Q: What does r2SCAN+rVV10 give for a surface Al atom (bonded to 5 O, and to F of the adsorbate; 2.1 Å below the adsorbate-free surface's top heavy atom) beside intact adsorbed CH2F2 on amorphous Al2O3 with a surface OH density of 7.2 nm⁻² (coverage 0.90 per nm²) (remark: one small patch, and a learned potential made the glass; the surface is metastable, as it has a lower form)?
A: The shortest Al–O bond length is 1.82 Å, the longest Al–O bond length is 1.96 Å and the distance from surface Al to the bonded F atom of the adsorbate is 2.16 Å.